DFT results

Calculations on SrHf<sub>15</sub>O<sub>31</sub> in #1 with r2SCAN yield a bulk modulus of 199 GPa.